Simulation summary

Y3Ni(100) slab (#62), film thickness 10.2 Å by GGA-PBEsol -> mean distance to the closest neighbouring atom 2.673 Å, z_max − z_min of the slab's atomic positions 8.871 Å, minimum atomic pair distance r_min 2.532 Å
HfCoSi2(001) slab (#63), film thickness 7.8 Å by r²SCAN -> mean distance to the closest neighbouring atom 2.358 Å, z_max − z_min of the slab's atomic positions 6.026 Å, minimum atomic pair distance r_min 2.139 Å
PtCuAl(11-20) slab (#164), film thickness 4.2 Å by r²SCAN -> mean distance to the closest neighbouring atom 2.517 Å, z_max − z_min of the slab's atomic positions 2.265 Å, minimum atomic pair distance r_min 2.474 Å
Ru2IrCo (P-6m2), (11-20) surface, 5.3 Å film by r²SCAN -> mean distance to the closest neighbouring atom 2.508 Å, z_max − z_min of the slab's atomic positions 3.937 Å, minimum atomic pair distance r_min 2.429 Å
TaPtS2Se2 (#8), sheet, 1 layer thick by r2SCAN+D3(BJ) -> mean distance to the closest neighbouring atom 2.441 Å, thickness t measured between outermost atomic centres 3.208 Å, a-axis length 3.496 Å, cell parameter along the b axis 5.987 Å
WMo2Co2(110) slab (#107), film thickness 10.9 Å by r²SCAN -> mean distance to the closest neighbouring atom 2.528 Å, z_max − z_min of the slab's atomic positions 8.835 Å, minimum atomic pair distance r_min 2.425 Å
NbW2Mo3(100) slab (#65), film thickness 9.0 Å by r²SCAN -> mean distance to the closest neighbouring atom 2.668 Å, z_max − z_min of the slab's atomic positions 6.901 Å, minimum atomic pair distance r_min 2.643 Å
CaAuAl(100) slab (#129), film thickness 6.4 Å by r²SCAN -> mean distance to the closest neighbouring atom 2.751 Å, z_max − z_min of the slab's atomic positions 4.289 Å, minimum atomic pair distance r_min 2.561 Å
Au2In, (101) film, approx. thickness 9 Å, Cu instead of the outermost In by GGA-PBEsol -> mean distance to the closest neighbouring atom 2.750 Å, thickness t measured between outermost atomic centres 5.830 Å, nearest-neighbour separation between a substitutional atom and the host film 2.735 Å
Hf4ZrS5Se5 (#8), sheet, 1 layer thick by HSE06+D3 -> mean distance to the closest neighbouring atom 2.578 Å, thickness t measured between outermost atomic centres 3.030 Å, a-axis length 3.691 Å, cell parameter along the b axis 31.94 Å
Rh2In2Sn, (10-10) film, thickness: approx. 8 Å, indexing: ordered cell, substitution: Pb for outermost In by GGA-PBEsol -> mean distance to the closest neighbouring atom 2.658 Å, thickness t measured between outermost atomic centres 6.668 Å, nearest-neighbour separation between a substitutional atom and the host film 2.692 Å
Y2Au2Pb (P42/mnm), (100) surface, 15.9 Å film by r²SCAN -> mean distance to the closest neighbouring atom 2.951 Å, z_max − z_min of the slab's atomic positions 14.32 Å, minimum atomic pair distance r_min 2.856 Å
YB6(110) slab (#221), film thickness 8.6 Å by r²SCAN -> mean distance to the closest neighbouring atom 1.841 Å, z_max − z_min of the slab's atomic positions 7.506 Å, minimum atomic pair distance r_min 1.629 Å
Sc5Co2(001) slab (#15), film thickness 6.3 Å by r²SCAN -> mean distance to the closest neighbouring atom 2.403 Å, z_max − z_min of the slab's atomic positions 5.066 Å, minimum atomic pair distance r_min 2.325 Å
CaLa2Pd, (100) film, thickness: approx. 11 Å, indexing: ordered cell, substitution: Ba for outermost Ca by GGA-PBEsol -> mean distance to the closest neighbouring atom 2.955 Å, thickness t measured between outermost atomic centres 11.19 Å, nearest-neighbour separation between a substitutional atom and the host film 3.728 Å
TaSnSe2(11-20) slab (#194), film thickness 5.1 Å by r²SCAN -> mean distance to the closest neighbouring atom 2.630 Å, z_max − z_min of the slab's atomic positions 3.841 Å, minimum atomic pair distance r_min 2.484 Å
Ga4AlP3As2(11-20) slab (#160), film thickness 5.9 Å by HSE -> mean distance to the closest neighbouring atom 2.363 Å, z_max − z_min of the slab's atomic positions 4.509 Å, minimum atomic pair distance r_min 2.322 Å
Nb2Cu, (001) film, approx. thickness 9 Å, V instead of the outermost Nb by GGA-PBEsol -> mean distance to the closest neighbouring atom 2.623 Å, thickness t measured between outermost atomic centres 6.721 Å, nearest-neighbour separation between a substitutional atom and the host film 2.636 Å
Ag2CdSiS3Te (Cm), (010) surface, 7.9 Å film by HSE -> mean distance to the closest neighbouring atom 2.318 Å, z_max − z_min of the slab's atomic positions 7.711 Å, minimum atomic pair distance r_min 2.060 Å
La2CrGa6(110) slab (#225), film thickness 12.6 Å by r²SCAN (remark: not the ground state) -> mean distance to the closest neighbouring atom 2.728 Å, z_max − z_min of the slab's atomic positions 12.21 Å, minimum atomic pair distance r_min 2.567 Å
TaW2S4Se2 (#8), sheet, 1 layer thick by r2SCAN+D3(BJ) -> mean distance to the closest neighbouring atom 2.437 Å, thickness t measured between outermost atomic centres 3.269 Å, a-axis length 3.279 Å, cell parameter along the b axis 17.04 Å
Ga6PAs5 (C2), (100) surface, 6.0 Å film by HSE -> mean distance to the closest neighbouring atom 2.414 Å, z_max − z_min of the slab's atomic positions 4.449 Å, minimum atomic pair distance r_min 2.376 Å
BaZn2Al(11-20) slab (#166), film thickness 4.4 Å by r²SCAN -> mean distance to the closest neighbouring atom 2.778 Å, z_max − z_min of the slab's atomic positions 2.663 Å, minimum atomic pair distance r_min 2.595 Å
NiAlS2(110) slab (#122), film thickness 3.7 Å by GGA-PBEsol -> mean distance to the closest neighbouring atom 2.228 Å, z_max − z_min of the slab's atomic positions 2.149 Å, minimum atomic pair distance r_min 2.203 Å
ScZr2In3(100) slab (#65), film thickness 8.8 Å by r²SCAN -> mean distance to the closest neighbouring atom 3.072 Å, z_max − z_min of the slab's atomic positions 6.843 Å, minimum atomic pair distance r_min 3.046 Å
ZnSb2 (P21/c), (001) surface, 12.9 Å film by HSE -> mean distance to the closest neighbouring atom 2.632 Å, z_max − z_min of the slab's atomic positions 12.33 Å, minimum atomic pair distance r_min 2.578 Å
Cs2Sb(110) slab (#62), film thickness 8.8 Å by r²SCAN -> mean distance to the closest neighbouring atom 3.449 Å, z_max − z_min of the slab's atomic positions 11.13 Å, minimum atomic pair distance r_min 2.878 Å
PbSnS2(010) slab (#59), film thickness 8.8 Å by GGA-PBEsol -> mean distance to the closest neighbouring atom 2.766 Å, z_max − z_min of the slab's atomic positions 5.705 Å, minimum atomic pair distance r_min 2.708 Å
CrSbSe(001) slab (#198), film thickness 9.4 Å by r²SCAN -> mean distance to the closest neighbouring atom 2.560 Å, z_max − z_min of the slab's atomic positions 8.003 Å, minimum atomic pair distance r_min 2.482 Å
Pb2AuI7(100) slab (#2), film thickness 12.9 Å by r²SCAN -> mean distance to the closest neighbouring atom 2.864 Å, z_max − z_min of the slab's atomic positions 12.04 Å, minimum atomic pair distance r_min 2.649 Å
TaNbN2(100) slab (#44), film thickness 5.8 Å by GGA-PBEsol -> mean distance to the closest neighbouring atom 2.066 Å, z_max − z_min of the slab's atomic positions 4.140 Å, minimum atomic pair distance r_min 1.989 Å
IrNiSi(110) slab (#216), film thickness 3.8 Å by r²SCAN -> mean distance to the closest neighbouring atom 2.322 Å, z_max − z_min of the slab's atomic positions 1.971 Å, minimum atomic pair distance r_min 2.314 Å